Computed values

[harmonic transition-state theory on optB88-vdW//rev-vdW-DF2] the reaction Al(C2H5)2Cl* → Al(C2H5)2* + Cl* on Al-terminated Al3Ti(110) (remark: the same calculation in rev-vdW-DF2 missed its lab check on barriers; only an estimate, as no saddle converged): lg(k_fwd/s⁻¹) at 200 °C = 11.9, lg(k_fwd/s⁻¹) at 300 °C = 12.0, lg(k_fwd/s⁻¹) at 400 °C = 12.1, base-10 logarithm of the per-site reverse rate constant in s⁻¹ at 300 °C and unit coverages = 11.9, log10 of the reactive sticking probability at 300 °C = 0.0
[HSE06 on r²SCAN geometries] amorphous indium gallium zinc oxide with an atomic ratio of In:Ga:Zn = 3:1:2, O atom (bonded to 2 In, 1 Ga and 1 Zn; 2.95 Å from the defect) at interstitial H (charge -1; as a hydroxyl; nearest metals Zn at 2.2 Å, In at 2.4 Å, In at 2.6 Å, In at 2.7 Å and Ga at 3.0 Å) (remark: such values missed their lab check; a learned potential made the glass; metals trap two of the electrons, and in HSE06 such forms are almost never as stable as charge +1): nuclear quadrupole coupling constant C_Q of ¹⁷O = 3.35 MHz
[r²SCAN+rVV10] unsupported (111) nanosheet comprising 5 cationic layers of orthorhombic Pca21-HfO2, polar axis c, with 4 × (O replaced by 2 F) on each face per 45 Å² cell (remark: not checked against measurements; the k-mesh can miss a band edge): ionisation energy of the positively polarised face = 8.21 eV, IP on the negative side of the polarization = 9.60 eV, electron affinity (EA) on the face with positive polarisation charge = 4.05 eV, electron affinity E_vac − EC on the side with negative bound polarization charge = 5.43 eV, theoretical VBM–CBM gap (counting any surface states) = 4.16 eV
[PBE0-D3(BJ)//ωB97X-D3(BJ)] gas-phase fragmentation of H2NCH2CH2NH2 into separated NH2CH2CH2⁺ (isomerized) and NH2⁻ ions by inelastic electron scattering, parent molecule: ethylenediamine (remark: not checked against measurements): reaction threshold energy from thermochemistry at 0 K = 8.29 eV
[LAK on r²SCAN geometries] GaN (space group P63mc) with 2.08% Ge occupancy of the N sites (9.2×10²⁰ Ge atoms per cm³), periodic array of neutral dopants, at the undoped r2SCAN lattice, no spin-orbit coupling (remark: not checked against measurements; the valence band edge is ill-defined): theoretical mean energy of the lowest minority-spin impurity band in the gap (above the valence band edge) = 0.82 eV, theoretical bottom of the lowest minority-spin impurity band in the gap (above the valence band edge) = 0.79 eV, theoretical top of the lowest minority-spin impurity band in the gap (above the valence band edge) = 0.84 eV, filling fraction of the lowest-lying minority-spin impurity band within the gap = 100 %, share on Ge of the lowest minority-spin impurity band in the gap = 29 %, fraction of the lowest minority-spin in-gap impurity band localized on the neighbors of Ge = 24 %
[PW6B95-D3(BJ)//ωB97X-D3(BJ)] homogeneous gas-phase silylation step WF6 + SiH2Cl2 → W(SiHCl2)F5 + HF (remark: not checked against measurements): enthalpy of activation at 298 K (singlet pathway, from separated reactants) = 202.6 kJ/mol
[ωB97M-V without VV10//ωB97X-D3(BJ)] gaseous SO2F2, name: sulfuryl fluoride (remark: not checked against measurements): static isotropic electronic polarizability α_iso = 4.19 Å³
[RPBE on rescaled r²SCAN geometries] orthorhombic TiSi2 (titanium disilicide) (space group Fddd), chlorine trapped by the titanium vacancy, Cl next to 4 Ti and 6 Si, one Si atom moved from its own site to a site of Ti, including the vacancy's formation, Cl taken from HCl with release of H2, removed Ti referred to the pure element (remark: not checked against measurements): solution energy without ZPE correction = 5.93 eV, heat of solution with the ZPE correction calculated in r2SCAN = 5.93 eV
[r²SCAN+rVV10] m-phase Hf0.5Zr0.5O2 (P21/c) with a tin content of 18.8% of all cations, stress-free, one quasi-random Hf13Zr13Sn6O64 cell (remark: not checked against measurements): pseudocubic lattice parameter, shortest axis = 5.123 Å, intermediate pseudo-cubic cell parameter = 5.149 Å, longest pseudocubic lattice constant = 5.340 Å
[r²SCAN ΔSCF on r²SCAN+rVV10 geometries] clean a-InGaZnO4 slab, O atom (bonded to Mo, and to Ga of the surface) of intact adsorbed MoO2Cl2, coverage 0.86 per nm² (remark: its lab check passed, but had no case like this; one small patch, and a learned potential made the glass; partly dissociated, with a bond stretched by over 18%; at best metastable, as a reacted form is lower; less sure, as electrons probably drifted into a level that the hole pulls down): O 1s XPS binding energy referred to the vacuum level of the surface before adsorption and calibrated to a single measured peak = 537.18 eV, O 1s chemical shift referenced to the substrate's own O 1s line = 1.15 eV, O 1s final-state shift vs. the substrate line = -0.27 eV
[r²SCAN] hexagonal lanthanum oxide (space group P-3m1), Si at the La position (Si(La)), charge +1, atom: O with 5 La at 2.38 to 2.86 Å, 3.6 Å from the defect: O Bader charge q (ground state) = -1.40 e, shift in the QTAIM atomic charge of O from its value in the defect-free crystal = 0.04 e
[LDA on r²SCAN+rVV10 geometries] wurtzite Al0.750Sc0.250N, 180° domain wall, (11-20) wall plane, the armchair inversion boundary, one random arrangement of 240 sites (remark: not checked against measurements): domain-wall energy = 242 mJ/m², average barrier to domain-wall displacement by one step with the wall constrained to stay planar = 187 mJ/m²